{"formula": "Ti3NiAgAl", "sg": "I4/mmm", "xc": "GAM", "D(E) averaged from about 0.4 eV below to about 0.4 eV above EF [states/eV per atom]": 1.087}